DFT results

## ErPdIn [P-62m, No. 189]
phonons alone in r2SCAN, at 300 K results
electron λ_mfp (300 K, r2SCAN, any SOC correction applied): 4.4 nm
ρph(300 K) from r2SCAN with any SOC correction: 48.01 uOhm cm